GaN(0001) at 3 F per 4 top-layer Ga, in which 2.9 N atoms per nm² have each been replaced by 3 F, surface unit cell of 1.05 nm²; r2SCAN+rVV10 (remark: a rebuilt layer, which a real surface needn't reach; the polar slab has an unscreened field); average Bader charge of added F bonded to 2 Ga, at least one of which lies more than 0.6 Å above it: -0.77 e; average bond distance r(F–Ga) for added F located more than 0.6 Å below the topmost of its 2 bonded Ga: 1.951 angstrom
a rearranged form of fluorinated α-Al2O3(1-102), with terminal F and bridging F, after replacing 3.3 O per nm² by 2 F each, 1.22 nm² cell; r2SCAN+rVV10 (remark: a rebuilt layer, which a real surface needn't reach); mean atoms-in-molecules (AIM) charge by Bader partitioning for added F with Al coordination number 2: -0.90 e; average F-Al distance for added F with 2 bonded Al neighbors: 1.829 angstrom